a-Ta2O5 with a surface OH coverage of 4.7 per nm², reaction O-[C4H12NSi]* + Ru(EtCp)2 → O-Ru(EtCp)* + [C4H12NSi]EtCp (Ru(EtCp)2 = bis(ethylcyclopentadienyl)ruthenium) at a full inhibitor layer of bis(dimethylamino)dimethylsilane (bound by SiMe2(NMe2)2 + H* → SiC4H12N* + C2H7N; 3.1 per nm²), less one molecule per cell,, surface cell area 1.27 nm², p = 10 Pa | transition-state theory on rev-vdW-DF2//r²SCAN+rVV10 (remark: not checked against measurements; from a constrained structure, not a true saddle; one patch of a glass that a learned potential made; the slab has a lower form; with estimated vibrations) | log k (base 10, k in s⁻¹) for the surface reaction from the adsorbed state at 250 °C: -35.0
Si(100)-(2×1), with one H on each dimer atom, reaction Si-H* + Hf(NEtMe)4 → Si-NEtMe* + HfH(NEtMe)3 (Hf(NEtMe)4 = tetrakis(ethylmethylamido)hafnium), 1.18 nm² cell, gas at 10 Pa | transition-state theory on optB88-vdW//r²SCAN+rVV10 (remark: r2SCAN+rVV10 missed its lab check on sticking probabilities; a higher saddle may lie on the way; an unconfirmed saddle; crowded by its periodic images; from a constrained structure, not a true saddle; with estimated vibrations) | log k (base 10, k in s⁻¹) for the surface reaction from the adsorbed state at 250 °C: 1.3
a-HfO2 with a surface OH coverage of 6.7 per nm², reaction pyrrole → NC4H4* + H* (by N-H scission), surface cell area 1.19 nm², p = 10 Pa | transition-state theory on HSE06-D3(BJ)//r²SCAN+rVV10 (remark: r2SCAN+rVV10 missed its lab check on sticking probabilities; a higher saddle may lie on the way; an approximate top, which may be no true saddle; one patch of a glass that a learned potential made; with estimated vibrations) | log k (base 10, k in s⁻¹) for the surface reaction from the adsorbed state at 250 °C: 6.5
methylated amorphous SiO2 with 2.8 Si-CH3/nm² and 1.4 OH/nm² (model of SiOCH), reaction O-H* + HfCl4 → O-HfCl3* + HCl at a full inhibitor layer of butylphosphonic acid (bound by BuPO3H2 + OH* → PC4H10O3* + H2O; 0.7 per nm²), surface cell area 1.45 nm², p = 10 Pa | transition-state theory on ωB97M-V//r²SCAN+rVV10 (remark: not checked against measurements; one patch of a glass that a learned potential made; the slab may have a lower form; with estimated vibrations) | log k (base 10, k in s⁻¹) for the surface reaction from the adsorbed state at 250 °C: -6.5
clean (110) surface of tungsten, reaction [C4H7O]* + HfCp(NMe2)3 → NMe2* + [C4H7O]Hf(C5H5)(NMe2)2* (HfCp(NMe2)3 = (cyclopentadienyl)tris(dimethylamido)hafnium) at a full inhibitor layer of butanal (bound by butanal → C4H7O* + ½ H2; 4.0 per nm²), surface cell area 1.48 nm², p = 10 Pa | transition-state theory on rev-vdW-DF2//r²SCAN+rVV10 (remark: not checked against measurements; from a constrained structure, not a true saddle; with estimated vibrations) | log k (base 10, k in s⁻¹) for the surface reaction from the adsorbed state at 250 °C: -35.1
amorphous Si3N4 with 4.3 NH2 and 4.3 NH per nm², reaction [C2H2N3]* + HfCl4 → Cl* + [C2H2N3]HfCl3 at a full inhibitor layer of 1,2,4-triazole (bound by triazole + NH2* → C2H2N3* + NH3; 3.4 per nm²), 1.16 nm² cell, gas at 10 Pa | transition-state theory on rev-vdW-DF2//r²SCAN+rVV10 (remark: not checked against measurements; its edge-sharing tetrahedra may be unusually reactive; one patch of a glass that a learned potential made; the slab has a lower form; with estimated vibrations) | log k (base 10, k in s⁻¹) for the surface reaction from the adsorbed state at 250 °C: -8.3
clean (0001) surface of ruthenium, reaction Ru(tmm)(CO)3 → Ru(tmm)(CO)3* (between the inhibitors; Ru(tmm)(CO)3 = tricarbonyl(trimethylenemethane)ruthenium) at a full inhibitor layer of butylamine (bound by BuNH2 → C4H10N* + ½ H2; 2.5 per nm²), surface cell area 1.57 nm², p = 10 Pa | transition-state theory on rev-vdW-DF2//r²SCAN+rVV10 (remark: not checked against measurements; from a constrained structure, not a true saddle; the inhibitors move aside, over an unknown barrier; the top may be a constrained point on the way into the layer; with estimated vibrations) | log k (base 10, k in s⁻¹) for the surface reaction from the adsorbed state at 250 °C: 2.0
clean (110) surface of molybdenum, reaction Mo(CO)6 → Mo(CO)5* + CO* at a full inhibitor layer of pivalic acid (bound by tBuCOOH → C5H9O* + O* + ½ H2; 2.6 per nm²), surface cell area 1.54 nm², p = 10 Pa | transition-state theory on optB88-vdW//r²SCAN+rVV10 (remark: not checked against measurements; with estimated vibrations) | log k (base 10, k in s⁻¹) for the surface reaction from the adsorbed state at 250 °C: -15.9